1. isolated bismuth adatom on an unsupported phosphorene monolayer: r²SCAN+rVV10 most stable charge with Fermi level in mid gap 0.00 e
2. a-InGaZnO₄ obtained at a quenching rate of 270 K ps⁻¹, O atom (bonded to 2 In, 1 Ga and 1 Zn at 1.84 to 2.20 Å), defect-free, quenched sample 7: LAK on r²SCAN geometries (remark: such values missed their lab check; a learned potential made the glass) quadrupole coupling C_Q of ¹⁷O 2.80 MHz
3. clean CoSi₂(111) surface with Si–Co–Si trilayer termination, F atom (in C2F3O; bonded to C; one of 3 alike) of reacted CF3COOH (split into OH (on Co and Si) and C2F3O (on Co and Si)), coverage 0.91 per nm²: r²SCAN ΔSCF on r²SCAN+rVV10 geometries (remark: its lab check passed, but had no case like this; other products may be lower) core-level F 1s binding energy (from the Fermi level, calibrated to one measured line) 687.14 eV
4. amorphous Ga-Zn oxide (Ga:Zn = 1:5), O atom (bonded to 1 Ga and 3 Zn at 1.87 to 2.03 Å), defect-free, quenched sample 1: r²SCAN (remark: such values missed their lab check; a learned potential made the glass; the sign means little, as η is near 1) quadrupole coupling C_Q of ¹⁷O 2.51 MHz, field-gradient asymmetry η 0.97
5. I-covered Cu(111) surface (atomic I adlayer), 0.9 nm² cell: optB88-vdW//rev-vdW-DF2 mean formation energy per adsorbate (7.8 per nm², against I2(g)) -1.37 eV
6. Zr(NMe2)4 adsorbed on hydroxylated monoclinic HfO2(-111), with 2.3 terminal OH, 2.3 bridging OH and 2.3 H2O per nm², coverage 0.76 per nm², intact: RPBE-D3//r²SCAN+rVV10 (remark: not checked against measurements; at best metastable, as a reacted form is lower in r2SCAN+rVV10) adsorption energy (negative if bound) -1.16 eV
7. self-trapped holes (a peroxide at charge +2) in amorphous Ga-Zn oxide (Ga:Zn = 1:1), on atoms within a few Å of an O site at the top of the valence band, originally bonded to Zn at 1.91 Å, Zn at 1.99 Å, Zn at 2.02 Å, Zn at 2.05 Å, Fermi level at the conduction band minimum, against the perfect film: HSE06 (remark: a learned potential made the glass; not checked against measurements, and a related check on crystals missed; one site in one model) formation energy (charge +2) 4.87 eV
8. gas-phase dissociative electron attachment e⁻ + AlMe2(OSiH3) → AlMe2⁻ + SiH3O: ωB97M-V//ωB97X-D3(BJ) (remark: not checked against measurements) thermochemical threshold energy at 0 K 5.02 eV